Calculated properties

Al0.75Sc0.25N (wurtzite), Ca content 8.33% and Ti content 8.33% of cation sites, zero stress, one Al28Sc12Ti4Ca4N48 special quasirandom structure (SQS), single-domain / r2SCAN+rVV10 (remark: not checked against measurements) / piezoelectric constant e33 2.38 C/m² / piezoelectric constant e31 -0.65 C/m² / piezoelectric constant e15 -0.26 C/m² / piezoelectric constant e31,f of a clamped film -2.14 C/m²
O vacancy near the interface of orthorhombic Hf0.5Zr0.5O2(100) on amorphous SiO2, 0.3 Å into the orthorhombic Hf0.5Zr0.5O2 from interface 1, at a site bonded to 1 Hf + 1 Si + 1 Zr / HSE06 hybrid DFT (remark: one site in one model; this method missed its lab check) / transition level above valence band of orthorhombic Hf0.5Zr0.5O2 (+2/0) 3.86 eV / transition level below conduction band of orthorhombic Hf0.5Zr0.5O2 (+2/0) 1.71 eV / transition level above valence band of amorphous SiO2 (+2/0) 4.43 eV / transition level below conduction band of amorphous SiO2 (+2/0) 3.05 eV / transition level above valence band of orthorhombic Hf0.5Zr0.5O2 (0/-1) 5.02 eV / transition level below conduction band of orthorhombic Hf0.5Zr0.5O2 (0/-1) 0.54 eV